{"compound": "rhombohedral SnMnTl2Cl6", "space_group": "R-3, rhombohedral", "method": "HSE06", "theoretical lowest direct bandgap [eV]": 3.43, "theoretical E_gap with SO coupling [eV]": 3.19}
{"compound": "orthorhombic TaCuK2S4", "space_group": "Fddd, orthorhombic", "method": "r²SCAN+rVV10", "formation energy per atom [eV atom⁻¹]": -1.2}
{"compound": "tetragonal BiIrSr2N", "space_group": "P4/mmm, tetragonal", "method": "r²SCAN+rVV10", "color coordinate L*": 74, "CIELAB a*": 1, "b* (CIELAB color)": 6, "C* (CIELAB color)": 6}
{"compound": "RhPd3Ge2", "space_group": "Pmc21", "method": "r²SCAN", "absorption cross section per unit volume of a small sphere in water from 400 to 700 nm [μm²/μm³]": 15, "absorption cross section per unit volume of a small sphere in water from 700 to 1350 nm [μm²/μm³]": 4.7}
{"compound": "Tl2BiNpO8", "space_group": "Cmmm", "method": "r²SCAN", "absolute local spin moment on Np including SOC [μB]": 1.00}
{"compound": "Sr3Au2", "space_group": "R-3", "method": "r²SCAN", "formation energy per atom [eV atom⁻¹]": -0.7}
{"compound": "La2Ir4GaSb3", "space_group": "P-4m2", "method": "r²SCAN", "partial DOS of La 5d states at EF per eV and La atom": 0.71, "partial DOS of La 4f states at EF per eV and La atom": 0.096, "partial DOS of Ir 5d states at EF per eV and Ir atom": 0.50, "partial DOS of Ga 4s states at EF per eV and Ga atom": 0.052, "partial DOS of Ga 4p states at EF per eV and Ga atom": 0.52, "partial DOS of Sb 5s states at EF per eV and Sb atom": 0.022}
{"compound": "triclinic Co3Sr3N5", "space_group": "P-1, triclinic", "method": "r²SCAN", "C11 [GPa]": 161, "C12 [GPa]": 79.1, "C13 [GPa]": 68.0, "C22 [GPa]": 172, "C23 [GPa]": 83.1, "C33 [GPa]": 174}
{"compound": "clinopyroxene MgGeO3", "space_group": "C2/c, monoclinic", "experiment": "bulk modulus = 131 GPa (high-clinoenstatite, elastic wave velocity); MgGeO3 (ilmenite, R-3): density = 4.97 g/cm³", "method": "r²SCAN", "G [GPa]": 74.1, "E-modulus [GPa]": 186, "ν": 0.26, "theoretical density [g/cc]": 4.43, "inverse volume compressibility [GPa]": 124, "A^U": 0.46}
{"compound": "tetragonal AuAg4Li4", "space_group": "I4/mmm, tetragonal", "method": "r²SCAN", "mean Li Bader volume [Å^3]": 3.6, "mean Ag Bader volume [Å^3]": 24.7, "mean Au Bader volume [Å^3]": 30.9}
{"compound": "orthorhombic Ir6HfY5", "space_group": "Cmmm, orthorhombic", "method": "r²SCAN", "bare conduction-electron plasma energy Ep [eV]": 4.66, "minimum Drude plasma frequency over polarization directions [eV]": 3.55, "lowest-energy plasmon [eV]": 11.47, "negative of the ratio of the real to the imaginary part of the permittivity at 633 nm": 0.66, "solar absorptance of an opaque sample [%]": 38, "visible light transmittance of a 10 nm film [%]": 44}
{"compound": "tetragonal Cu2SrSb2", "space_group": "P4/nmm, tetragonal", "method": "r²SCAN", "ωp [eV]": 4.73, "RMS Fermi velocity [×10⁵ m/s]": 8.10, "ρ·λ [×10⁻¹⁶ Ω m²]": 19.4, "lowest plasma frequency ωp [eV]": 2.47, "max. plasma freq. [eV]": 5.52, "ρ0λ along the best axis [×10⁻¹⁶ Ω m²]": 14.7}
{"compound": "LiTl2MnBr5", "space_group": "Cmc21", "method": "r²SCAN+U+rVV10", "theoretical lowest direct bandgap [eV]": 3.26, "theoretical E_gap with SO coupling [eV]": 2.57}
{"compound": "tetragonal CuMgBaAs2", "space_group": "I-4m2, tetragonal", "method": "r²SCAN", "theoretical band gap [eV]": 0.0}
{"compound": "orthorhombic Zn6AgRh", "space_group": "Pmm2, orthorhombic", "method": "r²SCAN", "interband imaginary permittivity ε″ at 0.5 eV": 73, "interband imaginary permittivity ε″ at 0.75 eV": 46, "interband imaginary permittivity ε″ at 1 eV": 29, "interband imaginary permittivity ε″ at 1.25 eV": 24, "interband imaginary permittivity ε″ at 1.5 eV": 22, "interband imaginary permittivity ε″ at 2 eV": 17}
{"compound": "Cr2RhIr", "space_group": "Cmmm", "method": "r²SCAN", "C44 [GPa]": 164, "C55 [GPa]": 75.5, "C66 [GPa]": 164}